Simulation summary

formula  space group  system  method  remark  result  measured
rocksalt silver bromide  -  -  r2SCAN+D3(BJ)-ATM  -  calculated width of the largest electronic gap close to E$_{F}$ 1.293 eV; calculated gap between the highest occupied and lowest unoccupied levels 1.293 eV  band gap = 2.71 eV (single crystal, indirect, cryogenic temperature)
rhombohedral V$_{2}$CrGaO$_{6}$  R3  Ni-on-vanadium substitution (site 1 of 2), 1 in every 8 substituted  HSE06  doubtful  calculated width of the largest electronic gap close to E$_{F}$ 2.065 eV  -
monoclinic Y$_{2}$Cu$_{2}$O$_{5}$  C2/m  (100)-oriented surface, slab thickness = 22.9 Å  r2SCAN  -  E$_{surf}$ 0.79 J m⁻²  -
beta-barium orthotitanate  -  Er-on-Ti substitution, 1 in every 4 substituted  MVS  -  net spin magnetic moment per cell 4 μB; maximum site-projected spin moment 3.851 μB  -
orthorhombic Si$_{4}$C  Imm2  Bi-on-Si substitution (site 2 of 5), 1 in every 40 substituted  PBEsol  doubtful: it relaxed to a cell whose proportions differ from the given one's by over 8%  substitution energy E$_{sub}$ 3.09 eV  -
LaY5As6  C2/m  -  WC  doubtful: it includes the strain energy of another functional's geometry  formation enthalpy -1.62 eV/atom  -
Cd2SSe  P-1  Cl substituting for S (site 1 of 2), 1 in 9  PBEsol  doubtful  substitution energy E$_{sub}$ -1.00 eV  -
monoclinic TlFeSe$_{2}$  C2/m  (100)-oriented surface, slab thickness = 10.3 Å  LDA  not the ground state; doubtful  electronic density of states near the Fermi level (within about 0.2 eV) 0.684 states/eV per atom  -
SrIrIn2Ga2  Pmma  -  PET-OMat-S (machine-learned potential)  -  volume per atom 22.3 Å^3/atom  -
rhombohedral cadmium chloride  R$\bar{3}$m  atomically thin sheet, 3-layer stack  HSE06@PBE  -  CBM depth below vacuum 3.90 eV  -
rhombohedral BiSbSeTe$_{2}$  R3m  atomically thin sheet, 1 layer thick  PET-OMat-S+D3(BJ) (machine-learned potential)  -  formation enthalpy -0.14 eV/atom  -
tetragonal Ba$_{5}$AgZn$_{4}$  P4/mmm  (110)-oriented surface, slab thickness = 11.3 Å  optB88-vdW  doubtful: it includes the strain energy of another functional's geometry  E$_{surf}$ 0.74 J m⁻²  -
tetragonal Ba$_{9}$SrCa$_{2}$  P4/mmm  neutral O interstitial, 24-atom supercell  WC  -  electronic density of states near the Fermi level (within about 0.4 eV) 1.062 states/eV per atom  -
RbAuC2  P4/mmm  (110) surface, 6.3 Å film  HSE06+BSE  -  E$_{b}$ (lowest direct exciton) 1.658 eV; spectral position of the lowest-energy bright exciton 2.206 eV  -
orthorhombic TiNiSi  -  neutral Ni on the Si site, 24-atom supercell  r2SCAN+rVV10  -  electronic density of states near the Fermi level (within about 0.4 eV) 0.635 states/eV per atom  -
cubic RuRhAlSi  F$\bar{4}$3m  neutral Ru on the Al site, 32-atom supercell  mBEEF  -  electronic density of states near the Fermi level (within about 0.4 eV) 0.410 states/eV per atom  -